Calculated properties

Formula  Symmetry  Case  Theory  Remark  Result
diamond cubic Si  Fd-3m  Zn on Si's site next to interstitial Cr, in its lowest form at each charge  DD-r²SCAN  -  transition level above valence band (0/-1) 0.84 eV; pressure coefficient of the transition level's height above the valence band (0/-1) -1 meV/GPa; pressure coefficient of the transition level's depth below the conduction band (0/-1) -16 meV/GPa
Re interstitial within a freestanding 2H-WSe2 monolayer  -  -  r²SCAN+rVV10  the same atoms are lower as another defect; its charges may be different centres; such values missed their lab check  transition level above valence band (+2/+1) -0.42 eV; transition level below conduction band (+2/+1) 2.12 eV; transition level relative to the vacuum level (+2/+1) -5.76 eV; transition level above valence band (+1/0) 0.53 eV; transition level below conduction band (+1/0) 1.18 eV; transition level relative to the vacuum level (+1/0) -4.82 eV
4H-silicon carbide  -  substitutional Mg on the Si site adjacent to a vacancy on the Si sublattice, kk configuration on Si sites, total magnetic moment 1 μ_B for q = +1 and 0 μ_B for q = 0  r²SCAN  the spin is unsure; may be a broken-symmetry spin state; the same atoms are lower as another defect; this method missed its lab check  transition level above valence band (+1/0) 0.08 eV; transition level below conduction band (+1/0) 2.53 eV
zinc blende aluminum phosphide  -  substitutional Nb on the Al site  DD-RSH-CAM  less sure for a partly filled d or f shell  transition level above valence band (+2/+1) 0.41 eV; transition level below conduction band (+2/+1) 2.08 eV; transition level above valence band (+1/0) 1.05 eV; transition level below conduction band (+1/0) 1.44 eV
zinc oxide (ZnO)  -  substitutional N on the O site adjacent to substitutional S on the O site, lowest formation energy configuration for each q  DD-r²SCAN  its two charges lie on unlike sites or axes; not checked against measurements  transition level above valence band (0/-1) 2.20 eV; pressure coefficient of the transition level's height above the valence band (0/-1) -2 meV/GPa; pressure coefficient of the transition level's depth below the conduction band (0/-1) 17 meV/GPa
monoclinic zirconia  -  substitutional N on the O site, O site surrounded by 3 Zr atoms averaging 2.09 Å away, m_tot(q = +3) = 0 μB, m_tot(q = +2) = 1 μB, q = +2 not in its ground-state configuration  DD-r²SCAN  one charge is never the lowest (negative U); the spin is unsure  transition level above valence band (+3/+2) 1.83 eV; transition level below conduction band (+3/+2) 4.18 eV
In_Se defect in a free-standing 1T-PtSe2 monolayer  -  -  dielectric-dependent range-separated hybrid r²SCAN  such values missed their lab check  transition level above valence band (+1/0) 0.69 eV; transition level below conduction band (+1/0) 1.78 eV; transition level relative to the vacuum level (+1/0) -5.75 eV; transition level above valence band (0/-1) 1.60 eV; transition level below conduction band (0/-1) 0.87 eV; transition level relative to the vacuum level (0/-1) -4.84 eV
gallium nitride (GaN)  -  substitutional F on the N site adjacent to an interstitial H atom, spin-polarized, total moment 0 μB at charge state +3 and 1 μB at charge state +2  r²SCAN  one charge is never the lowest (negative U); the pair isn't bound at some charges; this method missed its lab check  transition level above valence band (+3/+2) 1.96 eV; transition level below conduction band (+3/+2) 0.40 eV
rhombohedral barium titanate  R3m  substitutional Pd on the Ti site  DD-RSH-CAM  less sure for a partly filled d or f shell  transition level above valence band (0/-2) 2.02 eV; transition level below conduction band (0/-2) 3.17 eV
zinc blende GeSi  F-43m  substitutional K on the Ge site  r²SCAN with HSE06 band edges  not converged with the cell's size  transition level above valence band (0/-1) 0.74 eV; transition level below conduction band (0/-1) 0.35 eV
α-beryllium oxide  -  substitutional F on the O site adjacent to substitutional F on the O site, lowest formation energy configuration for each q  DD-r²SCAN  the pair may not be bound; not checked against measurements  transition level above valence band (+2/0) 8.11 eV; pressure coefficient of the transition level's height above the valence band (+2/0) 11 meV/GPa; pressure coefficient of the transition level's depth below the conduction band (+2/0) 40 meV/GPa
aluminum nitride (AlN)  -  substitutional Zn on the Al site adjacent to substitutional Zr on the Al site, lowest formation energy configuration for each q  DD-r²SCAN  its two charges lie on unlike sites or axes; not checked against measurements  transition level above valence band (0/-1) 5.56 eV; pressure coefficient of the transition level's height above the valence band (0/-1) 9 meV/GPa; pressure coefficient of the transition level's depth below the conduction band (0/-1) 35 meV/GPa
HZO (HfZrO4)  Pc  substitutional S on the O site, at an O site coordinated by 2 Hf and 1 Zr (mean distance 2.11 Å), magnetic moment 0 μB in charge state +4 and 1 μB in charge state +3, metastable configuration in charge state +4  DD-r²SCAN  it has rearranged away from the named sites; one charge is never the lowest (negative U)  transition level above valence band (+4/+3) 2.17 eV; transition level below conduction band (+4/+3) 4.16 eV
N on an inner site of S in free-standing monolayer TiS3  -  -  HSE  a charge is only barely stable; such values missed their lab check  transition level above valence band (+1/0) 0.13 eV; transition level below conduction band (+1/0) 0.96 eV; transition level relative to the vacuum level (+1/0) -5.64 eV
Sb_Se defect in a free-standing 1T-SnSe2 monolayer  -  -  rev-vdW-DF2  such values missed their lab check  transition level above valence band (+1/-1) 0.93 eV; transition level below conduction band (+1/-1) -0.22 eV; transition level relative to the vacuum level (+1/-1) -5.24 eV
an extra Co atom in amorphous Nb2O5  -  mean over cells' lowest sites  HSE06 on r²SCAN geometries  not checked against measurements; a learned potential made the glass; charge or spin leaves the guest in some cells; an electronic state is unsure  transition level above valence band (+2/0) 3.96 eV
monoclinic hafnium oxide  -  substitutional W on the Hf site adjacent to an interstitial H atom, spin-polarized, total moment 1 μB at charge state 0 and 2 μB at charge state -1  DD-r²SCAN  -  transition level above valence band (0/-1) 5.02 eV; transition level below conduction band (0/-1) 1.56 eV
zircon-type hafnium silicate  -  substitutional Zr on the Si site  G₀W₀@r²SCAN + r²SCAN relaxation energies  less sure for a partly filled d or f shell; the carriers may be the host's own; a charge may not be stable; the host's gap may be too narrow; not converged with the cell's size; not checked against measurements  transition level above valence band (0/-2) 7.15 eV
cubic boron arsenide  -  substitutional Ni on the B site, lowest formation energy configuration for each q  HSE  not checked against measurements  transition level above valence band (0/-1) 0.59 eV; pressure coefficient of the transition level's height above the valence band (0/-1) 3 meV/GPa; pressure coefficient of the transition level's depth below the conduction band (0/-1) -10 meV/GPa
Ga7AlAs8  F-43m  substitutional Cd on the Ga site, ordered alloy, 24g site, 4 As neighbours at a mean 2.46 Å  r²SCAN with HSE06 band edges + a hydrogenic model with r²SCAN's band mass  spin-orbit coupling matters here, and is left out; this method missed its lab check  transition level above valence band (0/-1) 0.04 eV; transition level below conduction band (0/-1) 1.45 eV
fluorine substituting for sulfur in a free-standing black-phosphorus-like puckered SnS monolayer  -  -  HSE  the defect holds the carrier little better than the perfect sheet does; such values missed their lab check  transition level above valence band (-1/-2) 2.57 eV; transition level below conduction band (-1/-2) -0.34 eV; transition level relative to the vacuum level (-1/-2) -2.64 eV
rutile SnO2  P42/mnm  Al on Sn's site next to Sb on Sn's site, in its lowest form at each charge  HSEsol  its two charges lie on unlike sites or axes; not checked against measurements  transition level above valence band (+1/0) 0.35 eV; pressure coefficient of the transition level's height above the valence band (+1/0) -4 meV/GPa; pressure coefficient of the transition level's depth below the conduction band (+1/0) 58 meV/GPa
magnesium aluminate spinel  Fd-3m  substitutional Sb on the Mg site  HSE  the host's gap may be too narrow  transition level above valence band (0/-1) 6.14 eV; transition level below conduction band (0/-1) 1.04 eV
(CO)_S defect in isolated 1L 1T-SnS2  -  -  HSE  such values missed their lab check  transition level above valence band (+1/0) 1.31 eV; transition level below conduction band (+1/0) 1.22 eV; transition level relative to the vacuum level (+1/0) -6.14 eV; transition level above valence band (0/-1) 2.61 eV; transition level below conduction band (0/-1) -0.08 eV; transition level relative to the vacuum level (0/-1) -4.84 eV
GaAl3P4  P-43m  substitutional Fe on the Ga site, atomically ordered alloy  DD-RSH-CAM  less sure for a partly filled d or f shell; this method missed its lab check  transition level above valence band (0/-1) 1.17 eV; transition level below conduction band (0/-1) 1.30 eV
corundum (alumina)  -  interstitial Fe atom, spin-polarized, total moment 1 μB at charge state -1 and 2 μB at charge state -2  DD-r²SCAN  one charge is never the lowest (negative U); the spin is unsure  transition level above valence band (-1/-2) 8.12 eV; transition level below conduction band (-1/-2) 2.03 eV
cubic strontium titanate  Pm-3m  substitutional Al on the Ti site  DD-RSH-CAM  this method missed its lab check  transition level above valence band (+1/-1) 1.19 eV; transition level below conduction band (+1/-1) 3.08 eV
amorphous MgAl2O4 with one added Ir atom  -  mean of per-cell minimum-energy sites  r²SCAN  not checked against measurements; a learned potential made the glass  transition level above valence band (+3/+2) 1.08 eV; transition level above valence band (+2/+1) 1.17 eV; transition level above valence band (+1/-1) 2.59 eV
InAlP2  P-4m2  substitutional As on the Al site  r²SCAN with HSE06 band edges  -  transition level above valence band (+2/+1) 0.62 eV; transition level below conduction band (+2/+1) 1.64 eV; transition level above valence band (+1/0) 1.04 eV; transition level below conduction band (+1/0) 1.23 eV; transition level above valence band (0/-1) 2.06 eV; transition level below conduction band (0/-1) 0.20 eV
sinoite (disilicon dinitride oxide)  -  substitutional Al on the Si site adjacent to a N antisite on the O site, lowest formation energy configuration for each q  DD-r²SCAN  the pair may not be bound; not checked against measurements  transition level above valence band (-1/-2) 4.55 eV; pressure coefficient of the transition level's height above the valence band (-1/-2) 3 meV/GPa; pressure coefficient of the transition level's depth below the conduction band (-1/-2) 60 meV/GPa
an extra Ga atom in amorphous SiOₓ with x = 1.75  -  mean over cells' lowest sites  PBEsol on r²SCAN geometries  not checked against measurements; the glass is a bond-switching model  transition level above valence band (+1/0) 2.76 eV
IGZO (InGaZnO4)  P2/m  substitutional Hf on the In site adjacent to an interstitial F atom, ordered-cation cell, In site, coordination number 6 (O), d_avg = 2.19 Å, M = 1 μB (q = +1), M = 0 μB (q = 0), metastable at q = 0  DD-r²SCAN  -  transition level above valence band (+1/0) 1.96 eV; transition level below conduction band (+1/0) 2.13 eV